DFT results

InRhF₆ in R-3 was studied in r²SCAN, where its average second-order on-site IFC of In atoms equals 318 N/m, its average second-order on-site IFC of Rh atoms equals 591 N/m and its average second-order on-site IFC of F atoms equals 149 N/m.